Calculated properties

MgFe2MnN [#123], (001) biaxial strain, ε = +1% by PBEsol+DMFT -> max. long-lived d moment (PM state) 2.022 Bohr magnetons, maximum instantaneous local moment of a d shell 2.651 Bohr magnetons
NiIr2W3 [#123] by PBEsol+DMFT -> max. long-lived d moment (PM state) 0.106 Bohr magnetons, maximum instantaneous local moment of a d shell 1.053 Bohr magnetons, quasiparticle mass enhancement 1.101
K2CuC2O6 [Fdd2], at 6 GPa by PBEsol+DMFT -> max. long-lived d moment (PM state) 0.823 Bohr magnetons, maximum instantaneous local moment of a d shell 0.922 Bohr magnetons
FeLaSi3 [#107], -3% [110] uniaxial strain by PBEsol+DMFT -> max. long-lived d moment (PM state) 0.160 Bohr magnetons, maximum instantaneous local moment of a d shell 1.646 Bohr magnetons, quasiparticle mass enhancement 1.196
MnPd2In [Fm-3m] by PBEsol+DMFT -> max. long-lived d moment (PM state) 3.973 Bohr magnetons, maximum instantaneous local moment of a d shell 4.054 Bohr magnetons
HfCoGa2 [Cmcm], -1% biaxial strain in the (100) plane by PBEsol+DMFT -> max. long-lived d moment (PM state) 0.123 Bohr magnetons, maximum instantaneous local moment of a d shell 1.394 Bohr magnetons, quasiparticle mass enhancement 1.207
W3MoSi2 [Fmm2] by PBEsol+DMFT -> max. long-lived d moment (PM state) 0.080 Bohr magnetons, maximum instantaneous local moment of a d shell 1.745 Bohr magnetons, quasiparticle mass enhancement 1.033
Mo3ZrHf2N6 [#189] by PBEsol+DMFT -> max. long-lived d moment (PM state) 0.052 Bohr magnetons, maximum instantaneous local moment of a d shell 1.669 Bohr magnetons, quasiparticle mass enhancement 1.056
AgPd2Sc3 [#123] by PBEsol+DMFT -> max. long-lived d moment (PM state) 0.000 Bohr magnetons, maximum instantaneous local moment of a d shell 0.739 Bohr magnetons, quasiparticle mass enhancement 1.004
LiZrRhGe [F-43m] by PBEsol+DMFT -> max. long-lived d moment (PM state) 0.041 Bohr magnetons, maximum instantaneous local moment of a d shell 1.205 Bohr magnetons
MgCoMn2 [#216], with the lattice vectors of Mn2CoAl by PBEsol+DMFT -> max. long-lived d moment (PM state) 1.878 Bohr magnetons, maximum instantaneous local moment of a d shell 2.605 Bohr magnetons, quasiparticle mass enhancement 3.311
orthorhombic PdSi by PBEsol+DMFT -> max. long-lived d moment (PM state) 0.000 Bohr magnetons, maximum instantaneous local moment of a d shell 0.780 Bohr magnetons, quasiparticle mass enhancement 1.014